| Crystal | Case | Functional | Remark | E_sol(Ca) per Ca, rocksalt CaO absorbed, monoclinic HfO2 expelled [eV per Ca] | Change in vacuum-level discontinuity on dopant incorporation (surface near the dopants minus remote surface) [eV] |
|---|---|---|---|---|---|
| free-standing HfO2 slab (parent phase: polar orthorhombic Pca21, orientation: (100), cation layers: 6) | calcium substituted for hafnium in the outermost cation layer, 1 Ca and 1 oxygen vacancy per 51 Å² (1×2) cell, bare surfaces, polar axis along c | LDA on r2SCAN+rVV10 geometries | not checked against measurements; the doped film is only metastable | -0.374 | -0.86 |